{"formula": "A15 Nb3Te (100) on top of orthorhombic Sr3P4 (010)", "xc": "r2SCAN+rVV10", "remark": "this method failed a lab check: work of separation", "ideal work of separation [J m-2]": 2.11}
{"formula": "hexagonal PtSb (10-10) on top of cubic SrTiO3 (100)", "xc": "r2SCAN+rVV10", "shortest distance across the interface [Å]": 2.08, "dipole-induced potential shift at the interface [eV]": 0.50}
{"formula": "I4/mmm SrGa4(112) on P-3m1 HfS2(0001)", "xc": "r2SCAN+rVV10", "shortest distance across the interface [Å]": 2.50, "dipole-induced potential shift at the interface [eV]": -1.35}
{"formula": "Fm-3m NdSe(100) on F-43m ZnTe(100)", "xc": "r2SCAN+rVV10 with HSE06 band edges", "remark": "this method failed a lab check: a barrier's change between two metals on one substrate; 4f levels left out", "Schottky barrier height for electrons [eV]": 0.82, "Schottky barrier height for holes [eV]": 1.22}